DFT results

Task: estimate the LAK on r²SCAN geometries result for a Zn atom (bonded to 4 O; 2.92 Å from the defect) at an O vacancy holding two H (charge +2; as one H on metal and a hydroxyl; the missing O was bonded to 2 Ga and 2 Zn; nearest metals Ga at 1.8 Å, Zn at 2.2 Å, Ga at 2.3 Å, Zn at 2.5 Å and Ga at 3.2 Å) in a-GaZnO (Ga:Zn = 5:1) (remark: such values missed their lab check; a learned potential made the glass).
Answer: quadrupole coupling C_Q of ⁶⁷Zn 14.5 MHz

Task: estimate the CCSD(T)//ωB97X-D3(BJ) result for dissociative electron ionisation of an isolated HfF(OH)3 molecule into HfF(OH)2⁺, neutral OH and 2 outgoing electrons (remark: not checked against measurements).
Answer: thermochemical threshold energy at 0 K 12.64 eV

Task: estimate the HSE06-D3//r²SCAN+rVV10 result for atomic Cl adsorbed on fluorinated anatase TiO2(101), with 5.2 terminal F and 5.2 bridging F per nm² (adsorbate loading of 0.86 per nm²) (remark: not checked against measurements).
Answer: adsorption energy (negative if bound) -0.19 eV and adsorption energy (against half a free Cl2 molecule) 1.13 eV

Task: estimate the r2SCAN meta-GGA result for cleavage on the (110) plane of RuSi (Pm-3m) (cut between atomic planes 2.06 Å apart, with Ru and Si outermost on both sides) (remark: not checked against measurements).
Answer: relaxed work of separation (both faces together, in the 1×1 cell) 3.34 J/m², rigid work of separation (both faces together, unrelaxed) 3.68 J/m², peak traction (in rigid separation) 31.0 GPa, opening at the peak traction 0.37 Å and rigid work of separation per broken bond 0.34 eV

Task: estimate the PBEsol ΔSCF on r²SCAN+rVV10 geometries result for a C atom (in C9H15Pt; bonded to 3 H and Pt; 4.0 Å above the adsorbate-free surface's top heavy atom; one of 2 alike) of the adsorbed product of the step Pt(MeCp)Me3 → C9H15Pt* + H* (Pt(MeCp)Me3 dissociates at a C-H bond of the ring's methyl) on 0.25 ML O(fcc)/Ir(111)-(2×2) (coverage = 0.98/nm2) (remark: its lab check passed, but had no case like this; the product may have lower forms; a charge-transfer final state, so the main line may lie higher).
Answer: core-level C 1s binding energy (from the Fermi level, calibrated to one measured line) 283.99 eV

Q: What does transition-state theory on r²SCAN+rVV10 (no better than guessing on published processes) give for the initial uptake of tricarbonyl(trimethylenemethane)ruthenium after the inhibitor trimethoxy(propyl)silane (100 Pa; a full layer wherever it stays) on TiN(111), with a full layer of O in the places of the next N, and H on one O in three versus amorphous SiO2 with 4.1 OH per nm² (precursor at 10 Pa) (remark: this method missed its lab check on sticking probabilities; first steps on ideal surfaces, not a film's selectivity; one patch of a glass that a learned potential made; the limits are for a further step that takes 1 s or no time; the reference surface relaxed to a lower form; the slab has a lower form; this approach missed its lab check on selectivity)?
A: The lower limit of log10 of the uptake rate on oxidised TiN over that on SiO2 (150 °C) is -15.1, the lower limit of log10 of the uptake rate on oxidised TiN over that on SiO2 (250 °C) is -12.0, the lower limit of log10 of the uptake rate on oxidised TiN over that on SiO2 (350 °C) is -6.2, the upper limit of log10 of the uptake rate on oxidised TiN over that on SiO2 (150 °C) is -10.2, the upper limit of log10 of the uptake rate on oxidised TiN over that on SiO2 (250 °C) is -6.6 and the upper limit of log10 of the uptake rate on oxidised TiN over that on SiO2 (350 °C) is -1.4.

Q: What does HSE06 on r²SCAN geometries give for an In atom (bonded to 6 O at 2.06 to 2.31 Å) in amorphous In-Ga-Zn-O (In:Ga:Zn = 2:3:1) (pristine, quenched model 2) (remark: such values missed their lab check, which had only other elements; a learned potential made the glass; the sign means little, as η is near 1)?
A: The quadrupole coupling C_Q of ¹¹⁵In is 212 MHz.

Q: What does RPBE ΔSCF on r²SCAN+rVV10 geometries give for a surface Ru atom (bonded to O and 9 Ru, and to Cl of the adsorbate; 1.1 Å below the adsorbate-free surface's top heavy atom; one of 2 alike) beside reacted WOCl4 (split into Cl3OW (on O and Ru) and Cl (on Ru)) on Ru(0001), with a quarter layer of O in hcp hollows (2×2) (coverage 0.99 per nm²) (remark: its lab check passed, but had no case like this; other products may be lower)?
A: The core-level Ru 3d5/2 binding energy (from the Fermi level, calibrated to one measured line) is 280.09 eV and the core-level Ru 3d5/2 binding-energy shift (relative to the substrate's own line) is 0.09 eV.

Task: estimate the RPBE//rev-vdW-DF2 result for cyclo[C(CH2CH3)CH2CH2CH2CH]* → cyclo[C(CH2CH3)CH2CH2CHCH]* + H* on Rh(211).
Answer: activation barrier from the adsorbed reactant 0.36 eV and energy of the transition state relative to the gas-phase reactant -0.10 eV

Q: What does harmonic transition-state theory on r²SCAN+rVV10//rev-vdW-DF2 give for CH3CCHC(CH2)O_ads → CH3CCHCCH2_ads + O_ads on aluminum-terminated theta-phase CuAl2(001) (remark: the same calculation in rev-vdW-DF2 missed its lab check on barriers)?
A: The log10 of the forward rate constant in s⁻¹ (200 °C) is 3.2, the log10 of the forward rate constant in s⁻¹ (300 °C) is 5.1, the log10 of the forward rate constant in s⁻¹ (400 °C) is 6.4 and the log10 of the backward rate constant in s⁻¹ (300 °C, per site at unit coverages) is -7.5.

Task: estimate the HSE06 hybrid DFT result for a Si dangling bond back-bonded to three Si atoms near the Al2O3/Si(001) interface (0.9 Å into the Si from interface 1, the upper (001) face of Si against Al2O3, total charge 0, reaction: Si• + HF → Si-F + H) (remark: one path at one site in one model; the released atom ends up bonded, not free; more than one step, with one saddle converged; not checked against measurements).
Answer: reverse barrier 0.47 eV

Task: estimate the one-shot HSE06 on r²SCAN+rVV10 orbitals and geometries result for a freestanding (111)-oriented ZrO2 thin film 10 cation layers thick, cut from the ferroelectric orthorhombic Pca2_1 phase (spontaneous polarization along c, positive termination gains 1 F⁻ and negative termination has 1 O swapped for F, both per 46 Å²) (remark: this method missed its lab check; the k-mesh can miss a band edge).
Answer: ionisation energy (from the bulk band edge, polarization's positive face) 8.22 eV and ionisation energy (from the bulk band edge, polarization's negative face) 7.80 eV